| Formula | Case | Theory | Remark | Result |
|---|---|---|---|---|
| gaseous POBr3 | name: tribromooxophosphorus | CCSD(T)//ωB97X-D3(BJ) | not checked against measurements | IE_v 11.11 eV; adiabatic IP 10.67 eV; vertical electron affinity EA_v 0.89 eV; adiabatic electron affinity (AEA) 2.20 eV; anion vertical detachment energy 3.25 eV |
| Ga-Zn-O in the amorphous phase, cation composition Ga:Zn = 1:1 | - | DD-PBE0 | a learned potential made the glass; larger cells give narrower gaps | calculated E_g with tail states 4.21 eV |